DFT results

[PBE0-D3(BJ)//ωB97X-D3(BJ)] the gas-phase dissociative ionization e⁻ + BH3(PMe3) → BH3 + PMe3⁺ + 2 e⁻ (remark: not checked against measurements): thermodynamic energy threshold E_thr at 0 K = 9.45 eV
[ωB97M-V//ωB97X-D3(BJ)] dissociative ionization of gaseous ReOF4 into ReF4 + O⁺ + 2 e⁻ by electron impact (remark: not checked against measurements): thermodynamic energy threshold E_thr at 0 K = 19.84 eV
[r2SCAN-D4//ωB97X-D3(BJ)] gas-phase dissociative ionization e⁻ + WMe6 → WMe5 + CH3⁺ + 2 e⁻ (remark: not checked against measurements): thermodynamic energy threshold E_thr at 0 K = 11.53 eV
[PBE0-D3(BJ)//ωB97X-D3(BJ)] the gas-phase dissociative ionization e⁻ + ZnEt2(SMe2) → ZnEt2⁺ + Me2S + 2 e⁻ (remark: not checked against measurements): thermodynamic energy threshold E_thr at 0 K = 8.22 eV
[B2GP-PLYP-D3(BJ)//ωB97X-D3(BJ)] dissociative ionization of gaseous SiHBr into SiBr + H⁺ + 2 e⁻ by electron impact (remark: not checked against measurements): thermodynamic energy threshold E_thr at 0 K = 16.55 eV
[CCSD(T)//ωB97X-D3(BJ)] electron-impact dissociative attachment of H2S gas forming SH and H⁻ (remark: not checked against measurements): thermodynamic energy threshold E_thr at 0 K = 3.12 eV
[r2SCAN-D4//ωB97X-D3(BJ)] gas-phase dissociative electron attachment e⁻ + HfPhCl3 → HfCl3 + Ph⁻ (remark: not checked against measurements): thermodynamic energy threshold E_thr at 0 K = 2.77 eV
[ωB97M-V//ωB97X-D3(BJ)] dipolar dissociation (DD) channel e⁻ + Si(NH2)3 → [NH2]⁻ + [Si(NH2)2]⁺ + e⁻ (gas phase) (remark: not checked against measurements): thermodynamic energy threshold E_thr at 0 K = 9.88 eV